DFT results

We ran HSEsol on Ba₁₆CuAl₆TaSb₈S₄₀ in P1, no. 1 and found that its calculated SOC-corrected band gap is 1.85 eV, its density is 4.26 g/cm^3 and its formation energy with respect to competing phases is 14 meV/atom.
When AgBi8Sc7(BO3)16 in P-1 is calculated with r²SCANh, the calculated SOC-corrected band gap is 1.73 eV and the formation energy with respect to competing phases is 15 meV/atom.